Within DFT (r2SCAN), Cu substituting for Si at the (111) twin boundary in MnP-type NiSi (substituting for Si 1.1 Å from the boundary plane, one solute atom per 1.14 nm²) (remark: not checked against measurements) is found to have a segregation energy from a substitutional site in bulk NiSi (negative if bound) of 0.08 eV.